Simulation summary

An O atom (bonded to 2 In and 2 Zn; 3.82 Å from the defect) at interstitial H (charge +1; as a hydroxyl; nearest metals Zn at 2.5 Å, Zn at 2.5 Å, In at 2.6 Å, Zn at 2.9 Å and Zn at 2.9 Å) in a-In-Zn-O (cation ratio In:Zn = 1:1) was studied in r2SCAN (remark: such values missed their lab check; a learned potential made the glass), where its ¹⁷O quadrupolar coupling constant C_Q equals 1.89 MHz and its quadrupole asymmetry parameter η equals 0.23.
An O atom (bonded to 2 Ga and 1 Zn; 2.78 Å from the defect) at an O vacancy (charge 0; the missing O was bonded to 3 Ga; nearest metals Ga at 1.6 Å, Ga at 1.7 Å, Ga at 2.1 Å, Zn at 2.8 Å and Ga at 3.0 Å) in amorphous Ga-Zn oxide (Ga:Zn = 5:1) was studied in HSE06 on r2SCAN geometries (remark: such values missed their lab check; a learned potential made the glass), where its ¹⁷O quadrupolar coupling constant C_Q equals -6.58 MHz.
An O atom (bonded to 2 In and 2 Ga at 1.92 to 2.30 Å) in amorphous In-Ga-Zn oxide (In:Ga:Zn = 3:2:1) (defect-free, quenched sample 8) was studied in r2SCAN (remark: such values missed their lab check; a learned potential made the glass), where its ¹⁷O quadrupolar coupling constant C_Q equals 3.31 MHz and its quadrupole asymmetry parameter η equals 0.74.
Within r2SCAN, an O atom (bonded to 2 Ga and 1 Zn; 2.51 Å from the defect) at an O vacancy holding one H (charge -1; as H on metal; the missing O was bonded to 3 Ga; nearest metals Ga at 1.6 Å, Ga at 1.7 Å, Ga at 2.2 Å, Zn at 3.3 Å and Ga at 3.5 Å) in a-Ga-Zn-O (cation ratio Ga:Zn = 2:1) (remark: such values missed their lab check; a learned potential made the glass; metals trap two of the electrons; the sign means little, as η is near 1) is found to have a ¹⁷O quadrupolar coupling constant C_Q of 5.21 MHz and a quadrupole asymmetry parameter η of 0.93.
Within LAK on r2SCAN geometries, an O atom (bonded to 1 In and 3 Zn; 2.76 Å from the defect) at two interstitial H from a split H2 (charge 0; as one H on metal and a hydroxyl; the metals nearest to either H are Zn at 1.6 Å, Zn at 1.7 Å, Zn at 2.5 Å, Zn at 2.5 Å and In at 2.7 Å) in a-In-Zn-O (cation ratio In:Zn = 1:3) (remark: such values missed their lab check; a learned potential made the glass; includes a lasting rearrangement of the glass) is found to have a ¹⁷O quadrupolar coupling constant C_Q of 3.25 MHz.
An O atom (bonded to 3 In and 1 Zn; 3.84 Å from the defect) at interstitial H (charge -1; as a hydroxyl; nearest metals Zn at 2.5 Å, Zn at 2.6 Å, Zn at 2.6 Å, In at 2.7 Å and In at 2.8 Å) in a-In-Zn-O (cation ratio In:Zn = 2:1) was studied in HSE06 on r2SCAN geometries (remark: such values missed their lab check; a learned potential made the glass; it may ionize in a larger cell; metals trap two of the electrons, and in HSE06 such forms are almost never as stable as charge +1), where its ¹⁷O quadrupolar coupling constant C_Q equals -2.00 MHz.
Within HSE06 on r2SCAN geometries, an O atom (bonded to 2 In and 1 Zn; 3.75 Å from the defect) at an O vacancy holding one H (charge -1; as H on metal; the missing O was bonded to 2 In and 2 Zn; nearest metals Zn at 1.7 Å, In at 1.8 Å, Zn at 2.0 Å, In at 2.4 Å and In at 3.5 Å) in amorphous oxide with a metal composition of In:Ga:Zn = 2:1:3 (remark: such values missed their lab check; a learned potential made the glass; it may ionize in a larger cell; metals trap two of the electrons, and in HSE06 such forms are almost never as stable as charge +1) is found to have a ¹⁷O quadrupolar coupling constant C_Q of -5.14 MHz.
Within HSE06 on r2SCAN geometries, an O atom (bonded to 3 Ga at 1.78 to 2.03 Å) in a-In-Ga-O (cation ratio In:Ga = 1:5) (quenched structure 3, no defects) (remark: such values missed their lab check; a learned potential made the glass) is found to have a ¹⁷O quadrupolar coupling constant C_Q of 5.04 MHz.
Within r2SCAN, an O atom (bonded to 3 In and 1 Zn; 3.33 Å from the defect) at interstitial H (charge -1; as H on metal; nearest metals In at 1.8 Å, In at 1.9 Å, In at 2.8 Å, Ga at 3.1 Å and In at 3.5 Å) in amorphous oxide with a metal composition of In:Ga:Zn = 5:1:6 (remark: such values missed their lab check; a learned potential made the glass; usually not the lowest form at this charge; includes a lasting rearrangement of the glass; the sign means little, as η is near 1) is found to have a ¹⁷O quadrupolar coupling constant C_Q of 3.23 MHz and a quadrupole asymmetry parameter η of 0.90.
An O atom (bonded to 1 Ga and 3 Zn; 2.96 Å from the defect) at interstitial H (charge +1; as a hydroxyl; nearest metals Ga at 2.5 Å, Zn at 2.6 Å, In at 3.0 Å, Zn at 3.0 Å and Zn at 3.1 Å) in amorphous In-Ga-Zn oxide (In:Ga:Zn = 1:3:6) was studied in LAK on r2SCAN geometries (remark: such values missed their lab check; a learned potential made the glass), where its ¹⁷O quadrupolar coupling constant C_Q equals 1.13 MHz.
Within HSE06 on r2SCAN geometries, an O atom (bonded to 1 In and 3 Zn; 2.96 Å from the defect) at interstitial H (charge -1; as H on metal; nearest metals Zn at 1.7 Å, In at 2.0 Å, Zn at 2.8 Å, In at 3.3 Å and Zn at 3.4 Å) in amorphous oxide with a metal composition of In:Ga:Zn = 1:1:4 (remark: such values missed their lab check; a learned potential made the glass; usually not the lowest form at this charge) is found to have a ¹⁷O quadrupolar coupling constant C_Q of -3.37 MHz.
Within LAK on r2SCAN geometries, an O atom (bonded to 1 In, 1 Ga and 1 Zn; 3.73 Å from the defect) at interstitial H (charge +1; as a hydroxyl; nearest metals Zn at 2.5 Å, Zn at 2.6 Å, Ga at 3.3 Å, Zn at 3.4 Å and In at 3.4 Å) in low-density a-InGaZnO4 model with ρ = 5.24 g·cm⁻³ (remark: such values missed their lab check; a learned potential made the glass; includes a lasting rearrangement of the glass) is found to have a ¹⁷O quadrupolar coupling constant C_Q of 4.94 MHz.